Calculated properties

crystal	symmetry	case	functional	remark	result
tetragonal K4W2OCl10	No. 139	neutral Cl vacancy (V_Cl) (3-fold site), 34-atom cell, μi = μi(pure element)	HSE06	doubtful: it includes the strain energy of another functional's geometry	formation energy E_f 2.46 eV
4H-Ag	P63/mmc	-	r2SCAN	-	mean density of states in a window of roughly ±0.2 eV centred on EF 0.266 states/eV per atom; mean magnitude of the group velocity on the Fermi surface 14.21 10⁵ m/s